First-principles data

* Cd₆S₃TeSe₂ [P31m, trigonal]: revPBE (remark: doubtful: it includes the strain energy of another functional's geometry) mixing energy relative to Cd₂SSe and Cd₂STe in the P3m1 structure 0.422 meV atom⁻¹